DFT results

- AuGaS2 (gold gallium sulfide) [Cc, no. 9], (010) slab, 8.4 Å thick film: r2SCAN meta-GGA surface formation energy 0.35 J/m2
- TiMoC (titanium molybdenum carbide), film with its surfaces parallel to the (11-20) planes, around 8 angstroms thick, outermost titanium swapped out for hafnium: HSE06 hybrid DFT calculated bandgap energy 0.00 eV